{"compound": "α-quartz SiO2", "method": "G0W0 with the Bethe-Salpeter equation (from r²SCAN)", "remark": "estimated for the indirect exciton, with the direct one at 8.87 eV", "computed E_g^opt (G0W0+BSE) [eV]": 8.56, "measured": "band gap = 9.0 eV (quartz, approximate)"}
{"compound": "quartz-type BPO4", "space_group": "P3_121, trigonal", "method": "G0W0 with the Bethe-Salpeter equation (from r²SCAN)", "remark": "estimated for the indirect exciton, with the direct one at 10.35 eV", "computed E_g^opt (G0W0+BSE) [eV]": 10.20}